DFT results

crystal  space group  system  functional  remark  result
Al₄RhLaSi₂  P4/mmm, no. 123  -  r2SCAN+SOC  -  D(E) averaged from about 0.4 eV below to about 0.4 eV above E_F 0.286 states/eV per atom
RhMg₂Sr  R3m, no. 160  neutral Rh-site vacancy (V_Rh), 32-atom cell, from the pure elements  HSE06 hybrid DFT  doubtful: it includes the strain energy of another functional's geometry  formation energy E_f 1.51 eV
Zr₂Hf₂C₂SO  P2/m, no. 10  -  r2SCAN meta-GGA  -  D(E) averaged from about 0.4 eV below to about 0.4 eV above E_F 0.262 states/eV per atom; energy relative to the composition-weighted average of Zr₄C₂SO and Hf₄C₂SO in their R3̄m forms 3.446 meV atom⁻¹
Co₄MoTa₅  P4/mmm, no. 123  -  DFT (PBEsol)  -  computed band gap 0.00 eV
H₆SeSBr₂  R3m, no. 160  -  vdW-DF3-opt1  doubtful: it relaxed to a cell whose proportions differ from the given one's by over 8%  volume per atom 15.2 Å³ per atom
Li₃Au₄  Immm, no. 71  -  PET-MAD-S 1.6 (machine-learned potential)  -  ΔE_f -0.48 eV per atom
Ga₂Cu₃Y  P6₃/mmc, no. 194  Ge-for-Ga substitution (Ge_Ga), 1 in 12  DFT (PBEsol)  -  D(E) averaged from about 0.4 eV below to about 0.4 eV above E_F 0.426 states/eV per atom
LiRbTeCl₆  P312, no. 149  neutral native Rb interstitial (Rbᵢ), 27-atom cell, from the pure elements  DFT (PBEsol)  -  formation energy E_f -1.23 eV
Co₄IrTi  F4̄3m, no. 216  -  r2SCAN meta-GGA  doubtful  K_0 226 GPa
RuTa₂Si₂  C2/m, no. 12  -  r2SCAN+rVV10  -  volume per atom 14.9 Å³ per atom
Zr3In2Al  P4/mmm  -  WC  -  D(E) averaged from about 0.4 eV below to about 0.4 eV above E_F 0.715 states/eV per atom
selenium  Pm3̄m, no. 221  substitutional Br atom (Br_Se), 1 in 32  DFT (PBEsol)  -  energy of substitution -0.02 eV
Z-phase CrNbN  -  neutral Nb-site vacancy (V_Nb), 24-atom cell  OFR2  -  D(E) averaged from about 0.4 eV below to about 0.4 eV above E_F 0.444 states/eV per atom
L12 Ru₃Nb  Pm3̄m, no. 221  -  DFT (PBEsol)  -  ΔE_f -0.13 eV per atom
(100)-oriented ordered In₀.₆Ga₀.₄P surface  I4̄m2, no. 119  4.0 Å film  DFT-LDA  -  E_vac − E_CBM 4.17 eV
BeP2  P21/c  -  r2SCAN+D3(BJ)-ATM  -  computed largest gap near E_F 1.218 eV; computed energy gap between occupied and unoccupied states 1.218 eV